{"formula": "RuCo2Cu", "sg": "C2/m", "xc": "PBEsol", "remark": "not the ground state", "minimum first-shell coordination distance d_min of Ru [Å]": 2.509, "distance from Ru to its farthest first-shell neighbor [Å]": 2.530}
{"formula": "RuVO4", "sg": "P21/c", "xc": "PBEsol", "minimum first-shell coordination distance d_min of Ru [Å]": 1.969, "distance from Ru to its farthest first-shell neighbor [Å]": 1.999}
{"formula": "Ru2Ni", "sg": "C2/m", "xc": "PBEsol", "minimum first-shell coordination distance d_min of Ru [Å]": 2.529, "distance from Ru to its farthest first-shell neighbor [Å]": 2.661}
{"formula": "TiRu2IrO8", "sg": "P2/m", "xc": "PBE", "minimum first-shell coordination distance d_min of Ru [Å]": 1.962, "distance from Ru to its farthest first-shell neighbor [Å]": 1.999}
{"formula": "RuCoIr2Si8", "sg": "P2/m", "xc": "PBE", "minimum first-shell coordination distance d_min of Ru [Å]": 2.414, "distance from Ru to its farthest first-shell neighbor [Å]": 2.503}
{"formula": "RuCo4Cu", "sg": "C2/m", "xc": "PBE", "minimum first-shell coordination distance d_min of Ru [Å]": 2.527, "distance from Ru to its farthest first-shell neighbor [Å]": 2.555}